Bi3In3Zr10 in P-62m / r2SCAN / lattice constant a: 8.600 Å / cell length c: 5.830 Å
SSb in Cm / rev-vdW-DF2 / cell volume per atom: 26.2 Å3/atom
Al3AsInSb3 in Cm, (010)-oriented surface, film 4.3 angstroms in thickness / r²SCAN+SOC (remark: doubtful: it includes the strain energy of another functional's geometry) / surface energy γ: 0.48 J/m^2
B4InSb5 in Cm / PBEsol / lattice constant a: 6.658 Å / lattice parameter b: 19.65 Å / cell length c: 3.770 Å
CsRbAuP in Ama2 / BLYP / mh* (harmonic average over directions): 1.227 m_e
GaPdRhZn in P4mm, (110)-oriented surface, film 6.4 angstroms in thickness / LDA / average DOS within approximately ±0.2 eV of the Fermi level: 0.374 states/eV per atom
CoMo2Ni2Si4 in P-3m1, (10-10)-oriented surface, film 13.0 angstroms in thickness / PET-OMat-S (machine-learned potential) / surface energy γ: 1.74 J/m^2
Hg4Mg8Te7SSe4 in P3m1 / HSE06 (remark: doubtful: it includes the strain energy of another functional's geometry) / formation energy referenced to the P3m1 phases of HgMg2S2Se and HgMg2Te2Se: 0.067 meV per atom
PtSi, (101) film, about 8 Å thick, with Co for the outermost Pt / BEEF-vdW / E_vac − EF: 4.49 eV
Nb6PtV in I4/mmm, (100)-oriented surface, film 11.4 angstroms in thickness / r²SCAN+SOC / average DOS within approximately ±0.2 eV of the Fermi level: 0.938 states/eV per atom
As3SbTe6 in P21/m, P at the As position (site 1 of 3), substituted fraction x = 1/12 / evGW0@r²SCAN / calculated widest DOS gap near the Fermi level EF: 0.659 eV / calculated gap between the highest occupied and lowest unoccupied levels: 0.659 eV
Sc2Y3 in R-3m, neutral Y antisite on the Sc site, 35-atom supercell, Y-rich conditions / MACE-MPA-0 (machine-learned potential) / E_form: 0.10 eV
Ag3Ta in P4/mmm / EAM (force field) (remark: doubtful: the cell and its end members may not have kept one structure) / alloy formation energy referenced to the Im-3m phases of tantalum and silver: 283.7 meV per atom
AgCuIr3Ru5 in P3m1, Pd at the Ir position (site 1 of 3), 11.1% Pd-doped / r2SCAN (remark: doubtful) / total spin moment per cell: 3.714 μB
AuNi2Pt2Sc in Imm2 / PBEsol / average DOS within approximately ±0.4 eV of the Fermi level: 0.853 states/eV per atom
Au2SbSn in R-3m, (11-20)-oriented surface, film 14.2 angstroms in thickness / SOGGA (remark: doubtful: it includes the strain energy of another functional's geometry) / surface energy γ: 0.81 J/m^2
S3Se3TiZr2 in Cm, nanosheet, 2-layer-thick film / HSE06+D3 / calculated bandgap: 0.91 eV
IrMgTaZn in F-43m, (110)-oriented surface, film 8.9 angstroms in thickness / GAM (remark: doubtful: it includes the strain energy of another functional's geometry) / surface energy γ: 2.14 J/m^2
CO2Zr6 in P-31m, (10-10)-oriented surface, film 14.6 angstroms in thickness / SevenNet-0 (machine-learned potential) / surface energy γ: 0.88 J/m^2
K5LiSb2 in R-3m / OFR2 (remark: doubtful: it includes the strain energy of another functional's geometry) / heat of formation: -0.48 eV/atom
Al2As6Ga3In in P1 / HSE06 / calculated widest DOS gap near the Fermi level EF: 1.633 eV / calculated gap between the highest occupied and lowest unoccupied levels: 1.633 eV
CCrTi in R3m, neutral interstitial Cr, supercell size: 36 atoms, reference: pure elements / r2SCAN / E_form: 3.07 eV
CuHgF5 in P-1, neutral F vacancy (next to 2 Cu), 28-atom cell / r2SCAN / total spin moment per cell: 1 μB / maximum site-projected spin moment: 1.075 μB
GdAl2Si2 in P-3m1, (11-20) surface, 8.3 Å film / HSE06 / net magnetization: 1.57 μ_B/atom